Calculated properties

[DFT (r2SCAN)] Ru2Ir3B3 in P6_3/mmc: mean atomic volume = 11.3 Å³ per atom
[r2SCAN+rVV10] Sr7Ge2Te3 in C2/m: mean atomic volume = 38.0 Å³ per atom